Formula	Symmetry	Functional	Result
Ba2HfO4	I4/mmm	r2SCAN meta-GGA	volume per atom 16.7 Å³/atom
LaCu2HgSi	I4mm	r2SCAN meta-GGA	calculated electronic band gap 0.00 eV
SrLaIr2P2	P-3m1	DFT (PBEsol)	lowest Γ-point phonon frequency excluding acoustic modes (imaginary reported as negative) 59.73 cm^-1
ordered YSc0.5In0.5N2	Pmmm	DFT-LDA	average electron effective mass 0.20 m0